DFT results

crystal; symmetry; case; method; remark; isotropic ²⁷Al HFCC [MHz]; ²⁷Al anisotropic hyperfine constant b (A∥ = a + 2b) [MHz]
α-Al2O3; R-3c; Ga on Al's site, charge -1, spin 1/2, about C3 symmetry, nucleus: Al with 6 O at 1.85 to 1.99 Å, 3.37 Å from the atom with the most spin, mean of 3 alike; PBEsol on HSE06 geometries; "this charge is never the stable one; the isotropic part lacks core polarization"; 11.5; 0.49
wurtzite AlN; P6_3mc; Si_N, charge +1, spin 1, about Cs symmetry, nucleus: Al with 3 N at 1.84 to 1.87 Å and 1 Si at 2.31 Å, 2.31 Å from the atom with the most spin, mean of 2 alike; HSE06; the isotropic part lacks core polarization; 34.0; 8.72